Formula & Case & Functional & Remark & Defect level (+1/0) measured from the valence band edge of monoclinic HfO2 [eV] \\
\hline
defect complex V_O + 2 H near the heterointerface of a monoclinic HfO2(001) film on amorphous SiO2 & distance to interface 1 = 0.2 Å, in m-HfO2 & HISS & one site in one model; a metastable level in HSE06; includes a wider rearrangement of the stack; the same calculation in HSE06 missed its lab check & 2.99 \\